| compound | symmetry | system | theory | result |
|---|---|---|---|---|
| alpha-TiNBr | - | 2D sheet, 2 layers | LDA | E<sub>vac</sub> − E<sub>CBM</sub> 5.96 eV |
| Rb2CaH4 | - | (001) film, about 15 Å thick, with Cl for the outermost H | rev-vdW-DF2 | E<sub>vac</sub> − E<sub>CBM</sub> 1.80 eV |
| zinc-blende AlP | F-43m, No. 216 | (110)-oriented surface, 9.7 Å film | PBEsol | surface energy γ 1.01 J/m2 |
| rhombohedral Zr<sub>2</sub>CN | R-3m, No. 166 | Nb on the Zr site, 1 in 14 | r2SCAN | DOS within ~0.4 eV of E<sub>F</sub> 0.249 states/eV per atom |